Computed values

Formula; Symmetry; Functional; Remark; Result
trigonal Al₂InLuO₆; P-3m1, no. 164; HSE06; -; mean atomic volume 11.1 A^3/atom
tetragonal SnNiLa; P4/nmm, no. 129; LDA; doubtful: it includes the strain energy of another functional's geometry; enthalpy of formation -0.32 eV per atom
monoclinic Pt₅Ag; C2/m, no. 12; HSE06; -; minimum optical phonon frequency ω_min at the Γ point (imaginary modes negative) 72.04 1/cm
rhombohedral SnLu₂MgO₆; R-3, no. 148; GGA-PBEsol; -; enthalpy of formation -2.83 eV per atom
tetragonal Al₃Ru₂Ta; P4mm, no. 99; GGA-PBEsol; -; "electronic density of states near the Fermi level (within about 0.2 eV) 0.350 states/eV per atom; arithmetic mean of the Voigt and Reuss shear moduli 109.6 GPa; polycrystalline Young's modulus (Hill) 276.6 GPa; C11 336.3 GPa; C12 123.1 GPa; C13 141.1 GPa"
SrCa2Cd3O6; C2/m; WC; doubtful: it includes the strain energy of another functional's geometry; enthalpy of formation -2.03 eV per atom
rhombohedral AlNaSe₂; R-3m, no. 166; MS-B86bl; -; enthalpy of formation -1.02 eV per atom
hexagonal Pt₃CaB₂; P6/mmm, no. 191; MS-PBEl; -; enthalpy of formation -0.57 eV per atom